## Ba₂SiTe₄ [P2₁/m, No. 11], strontium at the barium position (Sr_Ba) (site 2 of 2), 1 in every 8 substituted
HSE06 results
substitution energy E_sub: 0.57 eV

## Ni3B [P1], Fe substituting for Ni (next to 3 B and 10 Ni), 1 in 24
r2SCAN results
remark: doubtful
substitution energy E_sub: 0.20 eV

## Ga₂Fe₆N [P4/mmm, No. 123], oxygen at the nitrogen position (O_N), 1 in every 4 substituted
OFR2 results
remark: doubtful: it includes the strain energy of another functional's geometry
substitution energy E_sub: -0.57 eV

## Al₅MoTi₂ [P4/mmm, No. 123], niobium at the titanium position (Nb_Ti) (site 2 of 2), 1 in every 8 substituted
GAM results
substitution energy E_sub: 0.26 eV

## WZn₂O₄ [C2/c, No. 15], indium at the zinc position (In_Zn), 1 in every 8 substituted
PET-OMAD-S (machine-learned potential) results
substitution energy E_sub: 0.11 eV

## ZrScN₂ [R-3m, No. 166], carbon at the nitrogen position (C_N), 1 in every 14 substituted
r2SCAN results
substitution energy E_sub: 2.02 eV

## Ag2TeSe4 [Pbam], Ta substituting for Te, 1 in 4
r2SCAN results
substitution energy E_sub: -2.75 eV

## Al₂Ru₃La₅ [I2₁3, No. 199], manganese at the ruthenium position (Mn_Ru), 1 in every 12 substituted
r2SCAN+rVV10 results
remark: doubtful: it includes the strain energy of another functional's geometry
substitution energy E_sub: 1.40 eV

## ZnMg₂O₃ [I4/mmm, No. 139], phosphorus at the oxygen position (P_O) (next to 2 Mg and 4 Zn), 1 in every 15 substituted
r2SCAN results
substitution energy E_sub: 7.52 eV

## Ga3Al2P3Sb2 [R3m], Se substituting for Sb (next to 4 Ga), 1 in 8
LDA results
remark: doubtful: it includes the strain energy of another functional's geometry
substitution energy E_sub: -0.38 eV

## A15 Nb3Sn [Pm-3n], Be substituting for Sn, 1 in 8
MACE-MPA-0 (machine-learned potential) results
substitution energy E_sub: 1.14 eV

## GaPdRhTi [I-4m2, No. 119], tin at the gallium position (Sn_Ga), 1 in every 8 substituted
r2SCAN results
substitution energy E_sub: 0.78 eV

## AlLa₃O₆ [Cmc2₁, No. 36], phosphorus at the oxygen position (P_O) (site 3 of 4), 1 in every 24 substituted
SevenNet-l3i5 (machine-learned potential) results
substitution energy E_sub: 5.97 eV

## YInO3 [P63cm], P substituting for O (site 3 of 4), 1 in 18
HSE06 results
substitution energy E_sub: 7.17 eV

## LaAuS2 [Pbcm], Zr substituting for La, 1 in 8
HSE06 results
substitution energy E_sub: 3.29 eV

## Ni₂Si₃ [P6₃/mmc, No. 194], cobalt at the nickel position (Co_Ni), 1 in every 12 substituted
r2SCAN+rVV10 results
substitution energy E_sub: 0.13 eV